Task: estimate the dielectric-dependent r2SCAN hybrid on r2SCAN geometries result for O_As at the Ga core of the 90° Shockley partial dislocation in GaAs (space group F-43m, cubic) (Burgers vector 1/6⟨112⟩, line along ⟨110⟩, glide plane (111), core structure: glide set, with the double-period reconstruction, one defect per 16.0 Å of line) (remark: the same calculation in r2SCAN missed its lab check in Si; includes the potential of a charged line, which depends on the cell).
Answer: segregation energy to the dislocation for charge state +1, sign chosen so that positive means attraction 1.24 eV

Q: What does HSE06 on r2SCAN geometries give for interstitial B at the perfect 60° dislocation in Si (space group Fd-3m, cubic) (Burgers vector 1/2⟨110⟩, line along ⟨110⟩, glide plane (111), core structure: glide set, with a 5/7 ring and its core atoms paired along the line, one defect per 15.4 Å of line) (remark: the same calculation in r2SCAN missed its lab check)?
A: The defect–dislocation binding energy at EF = EV + 0.23 eV, positive for attraction is 1.81 eV and the defect–dislocation binding energy at EF = EV + 0.73 eV, positive for attraction is 2.49 eV.

Q: What does r2SCAN on PBEsol geometries give for Bi on Mo's site at the 1/2⟨111⟩ screw dislocation in Mo (space group Im-3m) (Burgers vector 1/2⟨111⟩, line along ⟨111⟩, one defect per 8.1 Å of line) (remark: this method missed its lab check in other metals)?
A: The binding energy to the dislocation (positive = attractive) is 0.87 eV.

Q: What does r²SCAN give for O substituting for N at a c-type threading screw dislocation (TSD) in GaN (space group P63mc, hexagonal) (b = [0001], u = [0001], lowest-energy core of those found, linear defect density 1/(10.4 Å)) (remark: this method missed its lab check in Si)?
A: The defect–dislocation binding energy at EF = EV + 1.02 eV, positive for attraction is 1.17 eV and the defect–dislocation binding energy at EF = EV + 2.25 eV, positive for attraction is 2.02 eV.

Q: What does dielectric-dependent r2SCAN hybrid on r2SCAN geometries give for P on Si's site at the Si core of the basal 30° Shockley partial in SiC (space group P63mc) (4H polytype, Burgers vector 1/3⟨1-100⟩, line along ⟨11-20⟩, glide plane (0001), core structure: glide set, with its core atoms paired along the line, one defect per 12.3 Å of line) (remark: the same calculation in r2SCAN missed its lab check in Si)?
A: The segregation energy to the dislocation for charge state +1, sign chosen so that positive means attraction is 0.78 eV.